DFT results

We ran RPBE on H2NbSc (Pmmm) (uniaxial [100] strain of +0.8%) (remark: doubtful) and found that its mean Fermi velocity is 3.154 10⁵ m/s.
We ran PBE+D3(BJ) on Al3Au (Fm-3m) (at the lattice parameters of AuGa3) and found that its mean Fermi velocity is 10.14 10⁵ m/s.
When CNbTa (P3m1) ((11-20) biaxial strain, ε = +1.5%) is calculated with PBEsol (remark: doubtful), the mean Fermi velocity is 2.766 10⁵ m/s.
We ran MS2 on CuAlO2 (P3m1) and found that its mean Fermi velocity is 1.136 10⁵ m/s.